Calculations on K2HfH4F2 (Amm2, #38) with r²SCAN (remark: doubtful: the cell and its end members may not have kept one structure) yield an energy of mixing from K2HfH6 and K2HfF6 in the P-62m structure of -4.517 meV/atom.